Formula; Symmetry; Case; Theory; Remark; Result
SnCuPd4; C2/m; (010) slab, film 4.3 angstroms in thickness; HSE06; -; E_vac − EF 4.63 eV
Hf5C4N; C2/m; (110) slab, film 12.3 angstroms in thickness; GAM; -; E_vac − EF 3.58 eV
LaTiSb2; P4/nmm; neutral La vacancy, 32-atom cell; r²SCAN+SOC; -; average DOS within approximately ±0.4 eV of the Fermi level 0.736 states/eV per atom
GaInScN3; P-3m1; Si_N (next to 3 Ga and 3 In), 1 out of 24; MS-PBEl; doubtful; "total spin moment per cell 0.371 μB; max. atomic spin moment ms 0.053 μB"
hexagonal GaYO3; P63cm; P_Ga, 1 out of 6; HSE06; -; "computed width of the largest electronic gap close to EF 3.443 eV; computed occupied-unoccupied gap 3.443 eV"
ZnCdGeO4; I212121; Va_Ge⁰, 28-atom host supercell; r2SCAN; doubtful; max. atomic spin moment ms 0.741 μB
PtCu2Ag3; Cm; -; PET-OMAD-S (machine-learned potential); -; "VRH shear modulus G 42.72 GPa; isotropic Young's modulus in the Voigt–Reuss–Hill (VRH) scheme 116.8 GPa; frequency of the highest optical mode at Γ in the computed cell 220.3 cm^-1; E_mix (ref. PtCu5 and PtAg5, both C2/m) 61.38 meV/atom; Hill-averaged Poisson ratio 0.367; longitudinal wave speed cL in a polycrystal 4.070 km s⁻¹"
Cu6Ta7; R-3m; Hf_Ta (12-fold site), 1 out of 28; PBEsol; -; substitution energy E_sub 0.03 eV
Te; Pm-3m; In substituting for Te, 1 in 64; SOGGA; -; average DOS within approximately ±0.4 eV of the Fermi level 0.561 states/eV per atom
Co2MnGe; Fm-3m; Pt_Ge, 1 out of 8; LDA (VWN); doubtful: the result may owe much to the strain of another method's geometry; "electron spin polarization in an energy window around EF 23.48 %; total spin moment per cell 39.05 μB"
Zr3Sn; Pm-3m; -; rMS-RPBEl; -; average DOS within approximately ±0.4 eV of the Fermi level 1.206 states/eV per atom
MgCr2Te4; I41/amd; Co substituting for Cr, 1 in 8; r2SCAN; doubtful: it includes the strain energy of another functional's geometry; substitution energy E_sub 1.39 eV
Rb2NaZrOF5; I4mm; (100) surface, 12.3 Å film; GAM; -; ionization energy 6.14 eV
In2CuLa; Cmcm; -; PET-OMat-S (machine-learned potential); -; formation energy from the elements -0.38 eV/atom
Sr2HfTe4; Pbam; (010) surface, 13.1 Å film; HSE12s; -; computed smallest valence-to-conduction band gap at the same k-point 1.401 eV
Al3In2RhY3; P-62m; (10-10) slab, film 6.2 angstroms in thickness; LDA; doubtful; average DOS within approximately ±0.2 eV of the Fermi level 1.040 states/eV per atom
MnW4; I4/m; (100) slab, film 3.4 angstroms in thickness; HISS; -; computed bandgap 0.00 eV
PdAl3; Pnma; neutral Al vacancy (site 1 of 2), 32-atom cell; SCAN+rVV10; -; average DOS within approximately ±0.4 eV of the Fermi level 0.290 states/eV per atom
Ga5Rh2; P-1; Rh_Ga⁰ (12-fold site), 28-atom host supercell; HSE06; -; average DOS within approximately ±0.4 eV of the Fermi level 0.203 states/eV per atom
ordered Sr0.5Ca0.5AsP2; P1; -; PET-OMAD-S (machine-learned potential); -; "aggregate shear-wave velocity VS 2.678 km s⁻¹; Debye temperature ΘD from the average sound velocity 317.2 K"
Cs2NaCrF6; Fm-3m; -; HSEsol; -; computed bandgap 5.57 eV
ordered Hf0.8Zr0.2S2; P-3m1; Ta_Hf (site 2 of 2), 1 out of 12; DD-r²SCANH; -; "computed width of the largest electronic gap close to EF 1.057 eV; computed occupied-unoccupied gap 0.000 eV"
CrV4Ti; C2/m; (010) slab, film 10.4 angstroms in thickness; PBEsol; -; surface energy γ 2.53 J m⁻²
Sn2Au9W; R3; far configuration; vdW-DF-cx; -; average DOS within approximately ±0.4 eV of the Fermi level 0.489 states/eV per atom
IrCr3; Pm-3n; -; r2SCAN; -; average DOS within approximately ±0.4 eV of the Fermi level 1.304 states/eV per atom
Ba2PdAu3Zn4; P-4m2; -; r²SCAN+SOC; -; average DOS within approximately ±0.4 eV of the Fermi level 0.437 states/eV per atom
CoGdSi3; Fmm2; -; PBEsol; -; net magnetization 1.37 μB/atom
Ga2Al4N3As3; P3m1; -; optB86b-vdW; -; average DOS within approximately ±0.4 eV of the Fermi level 0.087 states/eV per atom
LaCo2AsN; Cmcm; -; PBEsol; -; mean atomic volume 14.0 Å³ per atom
ordered LaHf0.5Zr0.5Pt; Ibam; -; PBEsol; without LO-TO splitting; ω_max(Γ) 233 cm^-1
InCuSi2O6; R3; Ag_Cu, 1 out of 4; HSE06; doubtful: it includes the strain energy of another functional's geometry; substitution energy E_sub 1.04 eV
Al5InP4Sb2; P3m1; Ge_Sb (next to 1 Al and 3 In), 1 out of 6; HSE06; -; average DOS within approximately ±0.4 eV of the Fermi level 0.049 states/eV per atom